Compound  System  Functional  Remark  Minimum Ir–Ir bond length [Å]  Ir-Ir bond length (max) [Å]  Interatomic distance of the Ir-Br bond (substrate to adsorbate) [Å]
clean Ir(111) surface  surface Ir atom (bonded to 9 Ir, and to Br of the adsorbate; 0.1 Å above the adsorbate-free surface's top heavy atom; one of 5 alike) beside reacted SiBr4 (split into Br2Si (on Ir) and 2 × Br (on Ir)), areal coverage of 0.98 per square nanometer  r2SCAN+rVV10  other products may be lower  2.69  2.80  2.62